Calculated properties

Calculations on the band of the Si-O stretch of O bonded to Hf and Si (mixed with the antisymmetric Hf-O stretch of O bonded to Hf and Si; the lower in wavenumber of 2 such; one mode per cell) at the reacting site after the step Hf-O-H* + SiCl4 → Hf-O-SiCl3* + HCl (earlier: HfCl4 binds at O-H and loses Cl as HCl, then H2O replaces the grafted group's Cl with OH, releasing HCl (three times)) on α-cristobalite SiO2(101) with 4.9 single silanols per nm² (1.6 nm² cell) with rev-vdW-DF2 (remark: the product may have lower forms) yield a bond length averaged over the stretching bonds of 1.617 Å.
With r²SCAN+rVV10, we obtain for the band of the antisymmetric Hf-O stretch of O bonded to three Hf (mixed with the skeletal bend at Hf bonded to seven O; one mode per cell) at the reacting site after the step O-H* + HfI4 → O-HfI3* + HI on hydroxylated monoclinic HfO2(-111), with 2.3 terminal OH and 2.3 bridging OH per nm² (1.3 nm² cell) (remark: the product may have lower forms) a bond length averaged over the stretching bonds of 1.993 Å, an interatomic force constant along the bond axis, from the Cartesian Hessian of 12.1 eV/Å² and a relative weight of the specified vibration in the band of 46 %.
Calculations on the band of the antisymmetric N-H stretch of weakly hydrogen-bonded NH2 bonded to Si (3 modes per cell) at the reacting site before the step N-H* + Si(nPr)Cl3 → N-Si(nPr)Cl2* + HCl on β-Si3N4(0001) functionalized with NH2 at 6.0/nm² and NH at 6.0/nm² (lateral cell size 1.5 nm²) with PBEsol yield a bond length averaged over the stretching bonds of 1.023 Å.
With rev-vdW-DF2, we obtain for the band of the symmetric Mo-Cl stretch of Cl bonded to Mo (mixed with the motion of the slab's own bonds; one mode per cell) at the reacting site after the step Si-H* + MoCl5 → Si-MoCl4* + HCl on 2×1-reconstructed (100) face of silicon with one hydrogen atom chemisorbed on every dimer atom (lateral cell size 1.2 nm²) (remark: the product may have lower forms) a bond length averaged over the stretching bonds of 2.266 Å.
Calculations on the band of the O-H stretch of hydrogen-bonded OH bonded to two Al (mixed with the O-H stretch of weakly hydrogen-bonded OH bonded to two Al; the highest in wavenumber of 3 such; one mode per cell) at the reacting site after the step O-H* + SiMe3Cl → O-SiMe3* + HCl on hydroxylated (0001) surface of α-Al2O3 at a bridging OH coverage of 15.3 nm⁻² (lateral cell size 1.4 nm²) with rev-vdW-DF2 (remark: the product may have lower forms) yield a bond length averaged over the stretching bonds of 0.968 Å.
With r²SCAN+rVV10, we obtain for the band of the symmetric C-H stretch of CH3 bonded to N (one mode per cell) at the reacting site after the step N-H* + Hf(NEtMe)4 → N-Hf(NEtMe)3* + HNEtMe on (NH2 + H)/AlN(10-10) at full coverage (one NH2 atop each surface Al, one H atop each surface N) (lateral cell size 0.9 nm²) (remark: the product may have lower forms) a bond length averaged over the stretching bonds of 1.105 Å.
Calculations on the band of the N-H stretch of hydrogen-bonded NH bonded to three Ga (6 modes per cell) on GaN(10-10), with one F on each top Ga and one H on each top N (lateral cell size 1.0 nm²) with r²SCAN+rVV10 yield a bond length averaged over the stretching bonds of 1.027 Å, an interatomic force constant along the bond axis, from the Cartesian Hessian of 37.9 eV/Å² and a hydrogen-bonded H···F separation of 2.17 Å.